Computed values

1. Ti2VSn (space group Ama2): r2SCAN+SOC V/N 16.9 Å^3/atom